formula  space group  functional  density [g/cm³]  energy above competing phases [meV/atom]  cohesive energy [eV/atom]
TaHfO3N  Amm2, #38  r2SCAN  9.56  108  7.49